Simulation summary

At the r²SCAN level, O3Rb2Th in C2/m, No. 12 shows a heat of formation of -2.75 eV atom⁻¹.